Task: estimate the ωB97X-D3(BJ) result for the gas-phase reaction Al(CH3CH(CH3)O)(CH3)2 + B(OH)(OSiH3)2 → Al(OB(OSiH3)2)(CH3CH(CH3)O)(CH3) + CH4 (second reactant: a molecular model of boron's hydroxyl; surface modeled: silica).
Answer: r(Al–C) of the reacting bond in the first reactant 1.95 Å, Mayer bond order of the reacting Al-C bond in the first reactant 1.08, q_Hirshfeld(Al) in the first reactant 0.61 e, H–O interatomic distance for the bond undergoing reaction in the second reactant 0.96 Å and H–O Mayer bond order in the second reactant (reacting bond) 0.91

Task: estimate the ωB97X-D3(BJ) result for the post-reaction complex for the gas-phase ligand metathesis Al(C2H5)3 + AlH3 → AlH(C2H5)2 + AlH2(C2H5) (multiplicity: singlet).
Answer: r(Al–C) for the bond made in the reaction 1.95 Å and Al-C MBO (bond formed on reaction) 1.06

Q: What does ωB97X-D3(BJ) give for an intermediate of the gas-phase reaction Al(CH3CH(CH3)O)(CH3)2 + HOSiH2OSiH2OH → Al(OSiH2OSiH2OH)(CH3CH(CH3)O)(CH3) + CH4 (singlet, whose only reacting bonds are the old H-O and the new Al-O and the new H-C; path: direct proton transfer from the second OH; second reactant: a molecular model of a pair of neighbouring silanols; surface modeled: silica)?
A: The length of the Al–C bond that is cleaved in the reaction is 3.45 Å, the bond order (Mayer) of the Al–C bond broken on going from reactants to products is 0.06, the H-O distance (shorter bond that the reaction breaks) is 0.97 Å, the H-O Mayer bond order (shorter bond that the reaction breaks) is 0.87, the H-O distance (longer bond that the reaction breaks) is 2.66 Å and the H-O Mayer bond order (longer bond that the reaction breaks) is 0.00.

Task: estimate the ωB97X-D3(BJ) result for the gas-phase AlH(CH3)2···BH3 adduct formed prior to ligand exchange to AlH2(CH3) and BH2CH3 (multiplicity: singlet).
Answer: length of the Al–C bond that is cleaved in the reaction 1.94 Å, bond order (Mayer) of the Al–C bond broken on going from reactants to products 1.13, length of the B–H bond that is cleaved in the reaction 1.28 Å, bond order (Mayer) of the B–H bond broken on going from reactants to products 0.55, r(Al–H) for the bond made in the reaction 1.77 Å and Al-H MBO (bond formed on reaction) 0.41